First-principles data

When cubic NbSi (space group Pm3̄m) is calculated with MACE-MPA-0 (machine-learned potential), the relative energy vs. the Cmcm polymorph is 350.9 meV per atom.